crystal & symmetry & case & functional & remark & result \\
\hline
gaseous Pt(NH2)2F4 & - & - & ωB97X-D3(BJ) & spin-contaminated; a species has a lower, rearranged form & dipole moment 9.09 D \\
amorphous In-Ga-Zn oxide (In:Ga:Zn = 3:1:2) & - & H atom (of a hydroxyl; nearest O at 0.972 and 2.14 Å; its O has Zn at 1.95 Å (which has 4 O), In at 2.26 Å (5 O), In at 2.47 Å (7 O)) at interstitial H (charge -1; as a hydroxyl; nearest metals Zn at 2.6 Å, In at 2.8 Å, Ga at 2.8 Å, In at 2.8 Å and Zn at 2.9 Å) & HSE06 on r2SCAN geometries & such values missed their lab check, which had only other elements; a learned potential made the glass; it may ionize in a larger cell; metals trap two of the electrons, and in HSE06 such forms are almost never as stable as charge +1 & quadrupole coupling C_Q of ²H 0.276 MHz; field-gradient asymmetry η 0.02 \\
initially clean Au(111) after adsorption of 4.6 O atoms per nm² & - & reaction H2O(g) → O(surface) + H2(g), 0.87 nm² supercell & rev-vdW-DF2//r2SCAN+rVV10 & r2SCAN+rVV10 missed its lab check; a rebuilt layer, which a real surface needn't reach & mean reaction energy (from zero up to this coverage) 2.34 eV \\
graphene (free-standing) with a six-atom, single-ring hole whose 6 rim atoms each bear one H, plus one S atom & - & - & rev-vdW-DF2 on r2SCAN+rVV10 geometries & barely checked against measurements; a lower state that displaces an atom of the sheet isn't counted & binding energy (at its deepest site, against the free atom, positive if bound) 1.69 eV; energy relative to an adatom on the pristine sheet (at its deepest site) -0.85 eV \\
rhombohedral LaAlO3 & R-3c & Mg–Ca complex (Mg_Al–Ca_La), charge 0, atom: O with 1 O at 1.54 Å, 1 Al at 1.89 Å, 1 Ca at 2.32 Å and 2 La at 2.54 to 3.16 Å, 2.3 Å from the defect & DFT-r2SCAN & - & Bader charge of O (ground state) -0.83 e \\
Al3Sc & Pm-3m & hydrogen atoms inserted at random interstitial positions, c = 2.9/100 per lattice site, initialized at the position found in a DFT site search & LDA on PBEsol geometries & the interstitials may not be on their most stable site & change in energy per interstitial (if begun instead on the site that a learned potential chose) 0.07 eV \\
cleavage of the Si–Si bond in the Si cluster model Si(SiH3)2(OH)-SiH3 by aqueous OH⁻ & - & no extra explicit H2O, [etchant] = 1 M, associative mechanism & ωB97M-V/SMD//B3LYP-D4 & this method missed its lab check; with so few waters the barrier may be far off & Gibbs energy barrier at 25 °C (largest rise from the reactants or any minimum reached first) 58.1 kJ/mol; log10 of the Eyring rate per bond in s⁻¹ (25 °C, 1 mol/L of etchant) 2.6 \\
bare wurtzite ZnO(10-10) & - & ordered monolayer of the carboxylic acid C12H25NO2 (R-COOH → RCOO* + H*, R = 11-aminoundecyl, H* on a surface anion), 4.47 molecules per nm², 3 per cell & r2SCAN+rVV10 on rev-vdW-DF2 geometries & this kind of calculation missed its lab check; such changes were mostly too negative & change in work function on coating (the step in the vacuum level, with no band bending) -1.01 eV \\